DFT results

Tl3PS4 [Pnma]
functional: GGA-PBEsol
ΔE_f: -0.40 eV/atom